Computed values

silver aluminate (AgAlO<sub>2</sub>) (space group I-42d), (1 1 0) facet, 5.2 Å film / r2SCAN+D3(BJ) / calculated smallest direct gap 1.904 eV
Ga<sub>4</sub>AlN<sub>2</sub>As<sub>3</sub> (space group R3m), (11-20) facet, 7.3 Å film / HSE06 hybrid DFT / calculated smallest direct gap 1.809 eV
Mg<sub>6</sub>Si<sub>2</sub>N (space group Fm-3m), (1 1 1) facet, 9.8 Å film / DFT (PBEsol) / calculated smallest direct gap 0.474 eV
rhombohedral bismuth telluride (space group R-3m), isolated sheet, 2 layers / DFT-LDA / calculated smallest direct gap 0.626 eV; vs measured: bulk Bi2Te3 (R-3m): smallest direct gap 0.18 eV
Sc<sub>4</sub>GeO<sub>8</sub> (space group C2/m), (1 0 0) facet, 10.1 Å film / HSE06 hybrid DFT / calculated smallest direct gap 5.771 eV
Ag<sub>2</sub>CuPS<sub>4</sub> (space group I-4) / HSE06 hybrid DFT / calculated smallest direct gap 2.550 eV
HfAsP (space group P4/nmm), (1 0 0) facet, 3.6 Å film / r2SCAN meta-GGA / calculated smallest direct gap 0.606 eV
2H-tungsten ditelluride, isolated sheet, 2 layers / LDA (VWN) / calculated smallest direct gap 1.012 eV
Y4Zr3O12 (space group R-3), (0001) surface, 8.8 Å film / HSE06 hybrid DFT / calculated smallest direct gap 6.159 eV
Al<sub>2</sub>BP<sub>2</sub>As (space group P3m1), (11-20) facet, 5.5 Å film / HSE06 hybrid DFT / calculated smallest direct gap 0.450 eV
Sr<sub>2</sub>CdO<sub>3</sub> (space group P-3m1), (10-10) facet, 12.3 Å film / HSE06 hybrid DFT / calculated smallest direct gap 2.658 eV
RhSbS (space group P213), (001) surface, 6.0 Å film / DFT-LDA / calculated smallest direct gap 0.311 eV